Mn$_2$HfTa$_3$Sb$_2$ (Pm) by DFT-PBEsol (remark: doubtful: it includes the strain energy of another functional's geometry) -> Ta$_3$Mn$_3$Sb$_2$–Ta$_3$Hf$_3$Sb$_2$ mixing energy (Pmm2 endmembers as reference) -52.37 meV/atom